PBEsol on rescaled r2SCAN geometries predicts that interstitial Cl in Ti5Si3 (P63/mcm) (most stable site, Cl next to 6 Ti, Cl taken from Cl2 gas) (remark: not checked against measurements) has a solution energy without ZPE correction of -1.99 eV and an energy of solution corrected for zero-point vibrations using r2SCAN frequencies of -1.95 eV.
PBEsol on r2SCAN geometries gives Be on Hf's site in HfB2 (P6/mmm) (rich limits set by the pure elements or spontaneous vacancies, ignoring other compounds) (remark: not checked against measurements; may not be converged with the cell's size) a heat of solution of bulk beryllium at the Hf-rich limit of 4.43 eV and a heat of solution of bulk beryllium at the B-rich limit of 1.20 eV.
DFT (r2SCAN) predicts that the Rh interstitial (Rh_i) in tantalum nitride TaN (#189) (remark: not checked against measurements; may not be converged with the cell's size; it pushes an atom of N off its site) has an E_sol(Rh) vs. bulk Rh of 7.17 eV.
RPBE on r2SCAN geometries gives an Os-on-Mo substitution (Os_Mo) in molybdenum silicide MoSi2 (#139) (remark: not checked against measurements; may not be converged with the cell's size) a solution energy of Os relative to bulk Os and bulk Mo of 0.85 eV.
DFT (r2SCAN) gives an Co atom dissolved interstitially in amorphous Al3O3N (q = +1, midgap Fermi level, mean over the most stable site in each supercell) (remark: not checked against measurements; a learned potential made the glass) a solution energy with bulk cobalt as the reference state of 1.63 eV and an insertion energy relative to an isolated Co atom of -3.00 eV.
r2SCAN+rVV10 on r2SCAN geometries predicts that an Rh atom dissolved interstitially in amorphous Nb2O5 (q = +2, midgap Fermi level, mean over the most stable site in each supercell) (remark: not checked against measurements; a learned potential made the glass) has a solution energy with bulk rhodium as the reference state of 0.23 eV and an insertion energy relative to an isolated Rh atom of -5.56 eV.
r2SCAN+rVV10 gives one H2O molecule in amorphous-phase Hf2Si2O5N2 (lowest-energy site in one cell, centered 2.45 Å from the nearest atom of the pristine glass, shortest contact H–O 1.98 Å) (remark: not checked against measurements; a learned potential made the glass; for the intact gas, which may also react with the glass) a solution energy (relative to the free gas, negative if bound) of -1.32 eV and a zero-point vibrational energy (ZPVE) correction to the solution energy of 0.12 eV.
RPBE on r2SCAN geometries predicts that a Rh-on-Ti substitution (Rh_Ti) in Ti3SiC2 (#194) (lowest-energy inequivalent site) (remark: not checked against measurements) has a solution energy of Rh relative to bulk Rh and bulk Ti of 2.01 eV.
RPBE on rescaled r2SCAN geometries gives the B interstitial (B_i) in palladium silicide Pd2Si (#189) (energetically most favorable site, B supplied by B2H6 precursor, H2 given off) (remark: not checked against measurements) a solution energy without ZPE correction of 1.11 eV and an energy of solution corrected for zero-point vibrations using r2SCAN frequencies of 0.76 eV.
DFT (r2SCAN) gives Ag on Ru's site in RuTi (Pm-3m) (rich limits set by the pure elements or spontaneous vacancies, ignoring other compounds) (remark: not checked against measurements) a heat of solution of bulk silver at the Ru-rich limit of 2.72 eV and a heat of solution of bulk silver at the Ti-rich limit of 1.03 eV.
optB86b-vdW on r2SCAN geometries gives interstitial Ta in TiAlN2 (I41/amd) (an ordered alloy) (remark: not checked against measurements; it pushes an atom of Al off its site) an E_sol(Ta) vs. bulk Ta of 8.32 eV.
RPBE on r2SCAN geometries gives a Cr-on-Ti substitution (Cr_Ti) in Ti2CN (#141) (ordered alloy) (remark: not checked against measurements) a solution energy of Cr relative to bulk Cr and bulk Ti of 2.40 eV.